Computed values

## cubic platinum (Pt) (Fm-3m), lattice vacancy
RPBE results
remark: the same calculation in PBEsol missed its lab check
diagonal component of the isotropic elastic dipole tensor, P11 = P22 = P33 (positive for lattice expansion): -9.9 eV

## aqueous cleavage of the Si-N bond of Si(NHSiH3)3-NH2 (a cluster model of silicon nitride) by H2O2 (keeping its O-O bond), 3 extra explicit H2O, [etchant] = 1 M, associative pathway
ωB97M-V/C-PCM//B3LYP-D4 results
remark: this method missed its lab check; the change with temperature is unreliable; ωB97M-V's Si-N barriers are far below those from measured etch rates
log10 of the pseudo-first-order Eyring rate constant per bond in s⁻¹ at 80 °C and 1 mol/L etchant: 2.3

## the aqueous cleavage of the Si-O bond of Si(OH)2F-OSi(OH)3 (a cluster model of SiO2) by water (helped by HF), 3 further explicit waters, etchant at 1 mol/L, associative path
LC-ωPBE-D3(BJ)/SMD//B3LYP-D4 results
remark: this method missed its lab check
Gibbs free energy barrier at 25 °C (largest rise from the reactants or any preceding minimum): 77.8 kJ mol⁻¹
log10 of the pseudo-first-order Eyring rate constant per bond in s⁻¹ at 25 °C and 1 mol/L etchant: -0.8

## zinc-blende gallium monophosphide, O at the P position, total magnetization (μB): 1 for q = 0, 0 for q = -1
HISS results
remark: one vibration describes it poorly; such values missed their lab check
Huang–Rhys factor in charge state 0, starting from the geometry of charge state -1: 79
effective phonon energy ħΩ in charge state 0, along the 0/-1 configuration coordinate: 16 meV
Huang–Rhys factor in charge state -1, starting from the geometry of charge state 0: 25
effective phonon energy ħΩ in charge state -1, along the 0/-1 configuration coordinate: 20 meV
free-to-bound emission linewidth at 0 K (hole capture in charge state -1): 0.22 eV

## gas-phase dissociative ionization e⁻ + AlMeBr2 → AlBr2⁺ + CH3 + 2 e⁻
r²SCAN-D4//ωB97X-D3(BJ) results
remark: not checked against measurements
minimum energy thermochemically required for the reaction at 0 K: 10.90 eV

## H-covered Ge(110) with one adatom bound to each topmost Ge, etch step (*Ge)(*GeH)2GeF + HF(g) + HF(g) → (*Ge)(*GeH)GeF2 + *GeH2 + HF(g) (HF breaking the Ge-Ge chain bond, with a second HF as the proton's relay), periodic slab with a lateral area of 1.36 nm²
HSE06-D3(BJ)//r²SCAN+rVV10 results
remark: its k-points omit Γ, so the gap may be too wide
lowest unoccupied energy level of the slab relative to vacuum after the reaction step and removal of any gaseous product: -3.04 eV

## reaction NbCp(CO)* → Nb(CO)* + (Cp)* on Si-terminated NbSi2(10-12)
harmonic transition-state theory on RPBE//rev-vdW-DF2 results
remark: the surface itself rearranges; the barrier may be too low, as DFT didn't follow the whole path
log10 of the forward rate constant in s⁻¹ at 200 °C: -15.3
log10 of the forward rate constant in s⁻¹ at 300 °C: -10.3
log10 of the forward rate constant in s⁻¹ at 400 °C: -6.7
base-10 logarithm of the per-site reverse rate constant in s⁻¹ at 300 °C and unit coverages: 0.2

## CH₃CO* dissociation into CH₃* and CO* on Mo(321)
r²SCAN+rVV10//rev-vdW-DF2 results
remark: not checked against measurements
reaction energy for separately adsorbed reactants and products: -0.48 eV

## wurtzite aluminium nitride (P6₃mc), C in an interstitial position, defects of charge +2 at 1 × 10²⁰ cm⁻³, no scattering by free electrons or holes
r²SCAN + T-matrix and Boltzmann transport results
remark: this method missed its lab check on dopants that give free carriers; the defect's scattering is probably a little low
mode-averaged phonon-defect scattering rate at 2 THz with only the interatomic force constants (IFCs) perturbed: 2.6 ns⁻¹
mode-averaged phonon-defect scattering rate at 3 THz with only the interatomic force constants (IFCs) perturbed: 21 ns⁻¹
mode-averaged phonon-defect scattering rate at 4 THz with only the interatomic force constants (IFCs) perturbed: 190 ns⁻¹
mode-averaged phonon-defect scattering rate at 6 THz with only the interatomic force constants (IFCs) perturbed: 160 ns⁻¹
mode-averaged phonon-defect scattering rate at 8 THz with only the interatomic force constants (IFCs) perturbed: 150 ns⁻¹
mode-averaged phonon-defect scattering rate at 12 THz with only the interatomic force constants (IFCs) perturbed: 130 ns⁻¹

## amorphous In-Ga-Zn oxide (In:Ga:Zn = 1:3:6), Zn atom (neighbours O at 1.95, 2.02, 2.13 and 2.32 Å; H at 1.62 Å; nearest metal Ga at 2.76 Å; 1.62 Å from the defect) at an O vacancy holding one H (charge -1; as H on metal; the missing O was bonded to 2 Ga and 1 Zn; nearest metals Ga at 1.8 Å, Zn at 2.0 Å, Ga at 2.4 Å, Zn at 2.5 Å and Zn at 3.1 Å)
r2SCAN results
remark: such values missed their lab check; a learned potential made the glass; it may ionize in a larger cell; metals trap two of the electrons, and in HSE06 such forms are almost never as stable as charge +1; the sign means little, as η is near 1
⁶⁷Zn quadrupole coupling constant (C_Q): 18.5 MHz
asymmetry ηQ of the quadrupole coupling tensor: 0.97

## perovskite (SrTiO₃)_8 containing 4 substitutional Ba at Sr positions, one quasi-random cell, (001) film at 0% biaxial strain, space group Cc, pseudocubic axes a ≤ b
r²SCAN+rVV10 results
remark: this method missed its lab check; for one orientation of the dopants; the cell is polar, so this may be a frozen ferroelectric's response; r2SCAN+rVV10 missed a lab check of how strain shifts anatase's soft mode; omits the quantum motion that keeps real SrTiO3 non-polar
frequency of the a-polarised soft phonon: 140 1/cm
polar soft-mode frequency ωSM along b: 140 1/cm
polar soft-mode frequency ωSM along c: 102 1/cm
ratio of the soft-mode dielectric strength to the ionic permittivity along a: 0.35
soft-mode share of the b-axis lattice permittivity: 0.35
ratio of the soft-mode dielectric strength to the ionic permittivity along c: 0.14

## the gas-phase reaction Pt(CO)3(NH3) → Pt(CO)3 + NH3
ωB97M-V//PBE0-D3(BJ) results
remark: not checked against measurements
enthalpy of bond dissociation at 298 K: 13.7 kJ mol⁻¹
ΔGr at 298 K and 1 bar: -23 kJ mol⁻¹
ΔGr at 500 K and 1 bar: -51 kJ mol⁻¹
ΔGr at 700 K and 1 bar: -78 kJ mol⁻¹

## Σ9 (110) twist grain boundary in fcc Ir
PBEsol results
remark: not checked against measurements; the cut leaves faces that lie above the crystal's plain ones
ideal work of separation: 4.81 J m⁻²

## amorphous HfO2 with 6.7 OH per nm², reaction O-H* + HfCp(NMe2)3 → O-Hf(C5H5)(NMe2)2* + HNMe2 (HfCp(NMe2)3 = (cyclopentadienyl)tris(dimethylamido)hafnium) at a full inhibitor layer of hexanethiol (bound by HexSH + OH* → C6H13S* + H2O; 4.2 per nm²), less one molecule per cell,, 1.19 nm² cell, gas at 10 Pa
transition-state theory on rev-vdW-DF2//r²SCAN+rVV10 results
remark: not checked against measurements; a surface atom is drawn up, over an unknown barrier; an unconfirmed saddle; one patch of a glass that a learned potential made; with estimated vibrations
log10 of the rate constant from the adsorbed state in s⁻¹ at 250 °C: -9.8

## TaCl5 adsorbed on Al-terminated Al3Ta(110)
RPBE//rev-vdW-DF2 results
remark: the same calculation in rev-vdW-DF2 missed its lab check on binding energies
Gibbs adsorption energy within the harmonic approximation at 200 °C and 10 Pa: 0.45 eV
Gibbs adsorption energy within the harmonic approximation at 300 °C and 10 Pa: 0.72 eV
Gibbs adsorption energy within the harmonic approximation at 400 °C and 10 Pa: 0.99 eV

## Al(C₂H₅)₂* → Al(C₂H₅)* + C₂H₅* on Al/Co-terminated CoAl(110)
harmonic transition-state theory on RPBE//rev-vdW-DF2 results
log10 of the forward rate constant in s⁻¹ at 200 °C: 12.2
log10 of the forward rate constant in s⁻¹ at 300 °C: 12.2
log10 of the forward rate constant in s⁻¹ at 400 °C: 12.3
base-10 logarithm of the per-site reverse rate constant in s⁻¹ at 300 °C and unit coverages: 7.8

## polar orthorhombic (Pca21) Hf0.5Zr0.5O2 with Al on 12.5% of the cation sites, Ce on 6.25% of the cation sites and compensating vacancies on 3.12% of the O sites, stress-free, one quasi-random Hf13Zr13Al4Ce2O62 cell, single domain, axis 1 the long one and 3 along the polarization as counted from fluorite
r2SCAN results
remark: not checked against measurements; the polar phase is strongly distorted; uncertain, as one strain is very soft
piezoelectric strain constant d33: -3.0 pm/V
piezoelectric strain constant d31: -5.9 pm/V
piezoelectric strain constant d32: -5.6 pm/V
piezoelectric strain constant d15: -3.7 pm/V
piezoelectric strain constant d24: 13.1 pm/V

## cubic cobalt monosilicide (CoSi) (P2₁3)
r2SCAN results
remark: not checked against measurements
bulk ballistic conductance per unit area along [010] at 300 K: 0.0657 ×10¹⁵ S/m²

## CH3OH adsorbed on Si-terminated tetragonal MoSi2(112)
detailed balance with unit sticking on optB88-vdW//rev-vdW-DF2 results
remark: the same calculation in rev-vdW-DF2 missed its lab check on binding energies
log10 of the desorption rate constant in s⁻¹ at 200 °C: 9.5
log10 of the desorption rate constant in s⁻¹ at 300 °C: 10.6
log10 of the desorption rate constant in s⁻¹ at 400 °C: 11.3

## Sn(OMe)4 adsorbed on α-cristobalite SiO2(101) with 4.9 single silanols per nm², associative (non-dissociative) adsorption at 0.61 nm⁻²
rev-vdW-DF2//r²SCAN+rVV10 results
remark: the same calculation in r2SCAN+rVV10 missed its lab check
Ead (negative values indicate attraction to the surface): -1.41 eV

## amorphous InGaZnO_x (In/Ga/Zn molar ratio 1/1/4), O atom (bonded to 1 Ga and 2 Zn at 1.84 to 2.02 Å), sample 1, generated by quenching, no defect introduced
LAK on r²SCAN geometries results
remark: such values missed their lab check; a learned potential made the glass
¹⁷O NMR quadrupolar coupling parameter C_Q: 3.50 MHz

## surface step RuF₅(ads) → RuF₄(ads) + F(ads) on CsCl-structured RuSi(110) with mixed Ru/Si termination
RPBE//rev-vdW-DF2 results
remark: this method puts whole depositions too far uphill
reaction energy for separately adsorbed reactants and products: -0.36 eV

## SiH₂N(CH₃)₂_ad → SiHN(CH₃)₂_ad + H_ad on δ-Ni₂Si (100) (Ni-terminated, axes b < a < c)
optB88-vdW//rev-vdW-DF2 results
remark: not checked against measurements
reaction energy for separately adsorbed reactants and products: 0.25 eV

## amorphous InGaZnO4, Zn atom (bonded to 5 O; 3.93 Å from the defect) at interstitial H (charge +1; as a hydroxyl; nearest metals Zn at 2.2 Å, In at 2.6 Å, Ga at 2.7 Å, In at 2.8 Å and Ga at 2.9 Å)
HSE06 on r²SCAN geometries results
remark: such values missed their lab check; a learned potential made the glass
⁶⁷Zn quadrupole coupling constant (C_Q): 18.7 MHz